## otherwise clean Si0.5Ge0.5(001)-2×1, strained to the lattice of Si (−2.0%), reaction BH2* → BH* + H* (decomposition of an adsorbed fragment; the group's H moves to a surface Si atom that is three or more bonds from its site, and its B atom bonds to a surface Si atom that is two bonds from its site) at the two atoms of one dimer (Si-BH2 and Si-H), 2.36 nm² cell
transition-state theory on HSE06-D3(BJ)//r2SCAN+rVV10 results
remark: r2SCAN+rVV10 missed its lab check on barriers; a state with two lone dangling bonds may have a lower, spin-polarized form; one random arrangement of the alloy; the surface rearranged as it relaxed
log10 of the rate constant of crossing the barrier in s⁻¹ (400 °C): -3.5
log10 of the rate constant of crossing the barrier in s⁻¹ (600 °C): 0.5
log10 of the rate constant of crossing the barrier in s⁻¹ (800 °C): 3.0
log10 of the rate constant of crossing the barrier in s⁻¹ (1000 °C): 4.7

## an O vacancy near the interface of amorphous Al2O3 on amorphous InGaZn4O7, 1.0 Å into the amorphous InGaZn4O7 from interface 1, at a site bonded to 1 Al + 2 Ga + 1 Zn
TASK results
remark: one site in one model; shallow levels aren't counted; a lower structure may be missing
stable charge with the Fermi level at the VBM of amorphous InGaZn4O7: 2 e
stable charge with the Fermi level at the CBM of amorphous InGaZn4O7: 0.00 e

## bare cubic TaN(100), distorted, O atom (bonded to H and C, and to Ta of the surface) of intact adsorbed HCOOH, coverage 0.65 per nm²
r2SCAN ΔSCF on r2SCAN+rVV10 geometries results
remark: not checked against measurements; the thin slab distorts; the surface is metastable, as it has a lower form; the slab is probably too thin, so it may be 0.4 eV off; at best metastable, as a reacted form is lower
core-level O 1s binding-energy shift (relative to O bonded to H and C in gaseous HCOOH, after adding the adsorbate-free surface's work function): -3.87 eV
initial-state part of the O 1s shift (relative to O bonded to H and C in gaseous HCOOH, after adding the adsorbate-free surface's work function): -0.47 eV
final-state (screening) part of the O 1s shift (relative to O bonded to H and C in gaseous HCOOH, after adding the adsorbate-free surface's work function): -3.40 eV

## pristine m-HfO₂(1̄11), ordered monolayer of the amine C10H6F17N (R-NH2 → RNH2*, R = 1H,1H,2H,2H-perfluorodecyl)
optB88-vdW on rev-vdW-DF2 geometries results
remark: this kind of calculation missed its lab check
packing density with the lowest energy per molecule (out of 2.29 and 3.44): 2.29 molecules/nm²